First-principles data

Compound	Space group	Functional	net magnetic moment μ [μB/atom]
Ni₉Al₂Sb (nickel aluminum antimonide)	P4/mmm	r2SCAN	0.00
Cs3Cu2MnCl8	P21/m	r2SCAN+U+rVV10	0.29
V₃Ti₂Cr₃Li₄O₁₆	P1	r2SCAN+U	0.00
Fe₂ZrCP	Cmcm	r2SCAN	0.00
intermetallic La₉ScIn₂	P4/mmm	r2SCAN	0.00
Rb₃KCu₂F₉ (rubidium potassium copper fluoride)	P3̄m1	r2SCAN	0.00
C₈H₂₄Cl₆N₂Re	Fm3̄m	r2SCAN+rVV10	0.07
intermetallic Cs₂SrEuBi₂	P4̄m2	r2SCAN+rVV10	0.00
BaAgW₂O₈ (barium silver tungsten oxide)	P1̄	r2SCAN	0.00
ZrCoGe (zirconium cobalt germanide)	Pnma	r2SCAN	0.00
La₃PuS₄ (lanthanum plutonium sulfide)	C2/m	r2SCAN	0.00
NiInZrSe₃ (nickel indium zirconium selenide)	Cmcm	r2SCAN	0.00
α-UB₂C	-	r2SCAN	0.00
intermetallic ScZrZnIn	Pmmm	r2SCAN	0.00
Y3Ga	I-4	r2SCAN	0.52
TiNiGa	P-62m	r2SCAN	0.12
CoPtTeO6	P42nm	r2SCAN+U	0.00
La11Mg9Pd4	Cmmm	r2SCAN	0.00
Li2AcPuO6	R-3	r2SCAN+U	0.00
PuNa₃Sb₂Te₆	C2/m	r2SCAN+rVV10	0.42
Tl₂HgNpCl₈ (thallium mercury neptunium chloride)	P2/m	r2SCAN+rVV10	0.25
C₁₂H₂₀CuN₁₀O₆	P1̄	r2SCAN+rVV10	0.02
intermetallic Co₃Rh₅	Cmmm	r2SCAN	1.22
Cs₂Mn₂Cl₇ (cesium manganese chloride)	Cmmm	r2SCAN+U+rVV10	0.00
NaNpO₅C	Pmn2₁	r2SCAN+U	0.25
Cs₂Na₂NpTe₄ (cesium sodium neptunium telluride)	C2/m	r2SCAN+rVV10	0.00
Li₂PuMo₂O₁₀ (lithium plutonium molybdenum oxide)	P1̄	r2SCAN	0.13
Cs₄Tc₆Se₁₃ (cesium technetium selenide)	C2/c	r2SCAN+rVV10	0.00
RbAgPu₂Cl₈ (rubidium silver plutonium chloride)	P2/m	r2SCAN+rVV10	0.00
Cs3WCl7	P4/mbm	r2SCAN+U+rVV10	0.00
Cu₃FeSe₄ (copper iron selenide)	Pmn2₁	r2SCAN	0.39
Mn₂₁Ga₂C₆ (manganese gallium carbide)	C2	r2SCAN	0.00